Calculated properties

According to r²SCAN+rVV10, HgGa2SiAs4 [I-42m] has an energy of formation of -0.2 eV/atom.
At the r2SCAN meta-GGA level, Ba2BiCdO6 (101) [I4/m] shows a work function of 4.3 eV.
According to Boltzmann equation in PET-MAD, on a structure that the potential relaxed and DFT didn't, Cd4SnP2Se3 [I-4m2] (temperature: 300) has a mean lattice thermal conductivity at 300 K by the Boltzmann equation in a learned potential of 6.26 W/(m K), a lattice thermal conductivity in its best direction at 300 K by the Boltzmann equation in a learned potential of 6.88 W/(m K), a lattice thermal conductivity in its worst direction at 300 K by the Boltzmann equation in a learned potential of 5.02 W/(m K), a ratio of the best direction's lattice thermal conductivity to the worst's at 300 K by the Boltzmann equation in a learned potential of 1.37, a mean lattice thermal conductivity with one isotope of each element at 300 K by the Boltzmann equation in a learned potential of 6.40 W/(m K) and a mean width of the phonons, as a share of their frequency, at 300 K by the Boltzmann equation in a learned potential of 2.10 %.
At the r²SCAN+rVV10 with independent particles and HSE06's gap level, Al3NbO6 [P63/mmc] shows a spread of the onset of absorption between polarisations of 0.69 eV, an electronic permittivity by independent particles of 5.06, a limiting solar efficiency of a film 500 nm thick of 6.0 % and an absorption coefficient at 589 nm of 0.00 per μm.
According to Boltzmann equation in r²SCAN+rVV10, chalcopyrite MgSnAs2 [I-42d] (temperature: 300) has a mean lattice thermal conductivity at 300 K by the Boltzmann equation in r2SCAN of 13.00 W/(m K), a lattice thermal conductivity in its worst direction at 300 K by the Boltzmann equation in r2SCAN of 12.82 W/(m K), a ratio of the best direction's lattice thermal conductivity to the worst's at 300 K by the Boltzmann equation in r2SCAN of 1.04, a mean width of the phonons, as a share of their frequency, at 300 K by the Boltzmann equation in r2SCAN of 0.76 % and a share of the lattice thermal conductivity that is tunnelling between modes at 300 K by the Boltzmann equation in r2SCAN of 0.95 %.
According to r²SCAN+U, CaCu2O2 [Pnma] has a density of 4.83 g/cm³ and an energy above competing phases of 20 meV/atom.
At the strained cells' levels (r²SCAN, without spin-orbit coupling) level, Ag2ZnSiTe4 [I-4] (temperature: 600, bands: hse06, carriers: electrons, doping: 19) shows an electrons' deformation potential of 5.6 eV.
At the r²SCAN+rVV10 level, MgBe2Te3 [Cc] shows an energy of formation of -0.6 eV/atom.
At the r2SCAN meta-GGA level, CaLa3Rh4O14 (11-20) [R-3m] shows a work function of 4.5 eV.
At the r²SCAN+rVV10 level, Pd2Pb5Te2 [R-3m] shows an energy of formation of -0.2 eV/atom.
At the a fit to the RPA's screening (on r²SCAN's bands) level, Rb2TeO3 [P-3] shows an inverse range of the screening of 1.28 Å⁻¹.
According to PBEsol+DMFT at 600 K with a fixed double counting, TaFe2Ru9Ga2Al4 [C2/m] (double counting: fixed, bands: pbesol, kelvin: 600) (remark: with mostly assumed scattering) has a paramagnet's power factor at 600 K by DMFT of 11.0 μW/(cm K²) and a paramagnet's electronic thermal conductivity at 600 K by DMFT of 9.9 W/(m K).
At the r2SCAN meta-GGA level, BaSrHgGe [Imma] (remark: without scattering by electrons; metallic, and in good metals electrons carry most of the heat; the lattice part leaves out scattering by electrons, so may be too high) shows a lattice thermal conductivity along a at 300 K by the Boltzmann equation in r2SCAN of 1.51 W/(m K), a lattice thermal conductivity along b at 300 K by the Boltzmann equation in r2SCAN of 1.63 W/(m K), a lattice thermal conductivity along c at 300 K by the Boltzmann equation in r2SCAN of 0.42 W/(m K), a mean lattice thermal conductivity with one isotope of each element at 300 K by the Boltzmann equation in r2SCAN of 1.20 W/(m K) and a lattice thermal conductivity in its best direction at 300 K by the Boltzmann equation in r2SCAN of 1.63 W/(m K).
At the phonons at Γ and the response to a field (r²SCAN) level, TlIn3S3 [Pnnm] (temperature: 600, bands: hse06, carriers: electrons, doping: 19) shows a static permittivity, as AMSET was given it of 19.1 and a polar phonon's effective energy of 22 meV.
At the Boltzmann equation in r²SCAN+rVV10 level, CsAg3Hg2SnAs4Se12 [P1] (temperature: 300) shows a mean lattice thermal conductivity in r2SCAN with dispersion forces at 300 K of 0.23 W/(m K), a lattice thermal conductivity in its worst direction at 300 K by the Boltzmann equation in r2SCAN of 0.21 W/(m K), a ratio of the best direction's lattice thermal conductivity to the worst's at 300 K by the Boltzmann equation in r2SCAN of 1.19, a mean width of the phonons, as a share of their frequency, at 300 K by the Boltzmann equation in r2SCAN of 6.53 % and a share of the lattice thermal conductivity that is tunnelling between modes at 300 K by the Boltzmann equation in r2SCAN of 58.28 %.
At the r2SCAN meta-GGA level, Zr4BeSiB6 [Pmm2] shows a volume of 11 Å³/atom.
At the r2SCAN meta-GGA level, Be3TiN3 [P63/mmc] shows an energy of formation of -1.3 eV/atom.
At the r2SCAN meta-GGA level, Li2Cu5Zn5 [P3m1] shows a density of 7.32 g/cm³, an energy above competing phases of 13 meV/atom, a cohesive energy of 2.62 eV/atom and a states at Fermi level of 0.26 per eV per atom.
According to r2SCAN meta-GGA, Li3O2 [P63/mmc] has a largest atomic moment of 0.40 μB, a magnetisation of 0.00 T and a lead of parallel spins over the best other order of -19 meV per magnetic atom.
At the r2SCAN meta-GGA level, Pd2In2Ga [P-3m1] shows a bulk modulus of 113 GPa.
At the r²SCAN+rVV10 level, HfGeCl6 [R-3] shows a net moment of 0.0 μB/atom.
At the r2SCAN meta-GGA level, Ir2Sb5As [C2/m] shows an energy of formation of -0.4 eV/atom.
According to r2SCAN meta-GGA, WNiB2 [Pmma] has a net moment of 0.0 μB/atom.
According to Boltzmann transport at a constant relaxation time (r²SCAN's bands fitted to HSE06's, with spin-orbit coupling), Sn3Ge [Pmc21] (temperature: 300, bands: hse06) has a Seebeck coefficient without doping at 300 K of -30 μV/K.
At the HSE06 hybrid DFT level, BeZn3Al4Sb4Te4 [Pm] shows a theoretical band gap of 2.0 eV.
According to r²SCAN+rVV10, Mn7Sb2S10 [C2/m] has a volume of 19 Å³/atom.
At the r2SCAN meta-GGA level, Sc3BeB3S [P3m1] shows a density of 3.46 g/cm³, an energy above competing phases of 115 meV/atom, a cohesive energy of 5.65 eV/atom and a states at Fermi level of 0.45 per eV per atom.
According to GGA-PBEsol, Li2PtSi (211) [P4/mmm] has a surface energy of 0.3 J/m2.
According to r2SCAN meta-GGA, Ca2FeH6 [Fm-3m] has a theoretical band gap of 2.0 eV.
At the GGA-PBEsol level, HfTeS [C2/m] shows a volume of 26 Å³/atom.
According to r²SCAN+U, LiMnAlF6 (01-11) [P321] has a surface energy of 0.8 J/m2.
According to r2SCAN meta-GGA, GdAuO3 [Pnma] has a largest atomic moment of 6.88 μB, a magnetisation of 0.00 T and a lead of parallel spins over the best other order of -1 meV per magnetic atom.